Calculated properties

GGA-PBEsol predicts that C substituting for Si in β-MoSi2 (P6222) (1 in 18) has a calculated gap between the highest occupied and lowest unoccupied levels of 0.000 eV.

r²SCAN+D3(BJ) gives a neutral vacancy on the Te sublattice in Na2SiTeO6 (#146) (simulation box of 40 atoms) a calculated gap between the highest occupied and lowest unoccupied levels of 0.677 eV.